DFT results

The Mg–N complex (Mg_C–N_C) in diamond (C) (+1 charge state, spin-1, near-C_3v symmetry) was studied in r²SCAN on HSE06 geometries, where its total carbon spin population equals 1.88 electrons, its total magnesium spin population equals 0.12 electrons and its total nitrogen spin population equals 0.00 electrons. Within r²SCAN on HSE06 geometries, the Cl–P complex (Cl_C–P_Si) in 4H-SiC (polytype: 4H, defect charge: -1, total spin: 1/2, C site: hexagonal, Si site: quasi-cubic, approx. defect point group: C1) is found to have a total carbon spin population of 0.29 electrons, a total chlorine spin population of 0.02 electrons, a total phosphorus spin population of 0.00 electrons and a total silicon spin population of 0.68 electrons.